Computed values

* BaW3O9 (space group Pmma): r2SCAN+U volume dependence of the magnetic moment, ∂ln m/∂ln V 2.03, hydrostatic bulk modulus 184 GPa
* La3AlGe3 (space group Imm2): r²SCAN volume dependence of the magnetic moment, ∂ln m/∂ln V -1.07, hydrostatic bulk modulus 67.9 GPa
* La4Fe2Sn5 (space group P-1): r²SCAN volume dependence of the magnetic moment, ∂ln m/∂ln V 0.52, hydrostatic bulk modulus 58.6 GPa
* Sm2Fe17N3 (space group R-3m): r²SCAN (remark: 4f moments left out) volume dependence of the magnetic moment, ∂ln m/∂ln V 0.63, hydrostatic bulk modulus 152 GPa
* Co3Pd (space group I4/mmm): r²SCAN volume dependence of the magnetic moment, ∂ln m/∂ln V 0.37, hydrostatic bulk modulus 195 GPa
* Sc4CoRu (space group P4/mmm): r²SCAN volume dependence of the magnetic moment, ∂ln m/∂ln V 0.84, hydrostatic bulk modulus 78.7 GPa
* ScFe4P2 (space group P42/mnm): r²SCAN volume dependence of the magnetic moment, ∂ln m/∂ln V 1.17, hydrostatic bulk modulus 129 GPa
* Y3Co6Al2 (space group Im-3m): r²SCAN volume dependence of the magnetic moment, ∂ln m/∂ln V 1.17, hydrostatic bulk modulus 101 GPa